1. Ag substituting for Al at the Σ3 (111)[1-10] symmetric tilt grain boundary in CsCl-type RuAl, 1.62 solute atoms per nm²: r2SCAN (remark: not checked against measurements) ΔE_seg, most stable site, referenced to the like site in bulk RuAl (negative for binding) -1.33 eV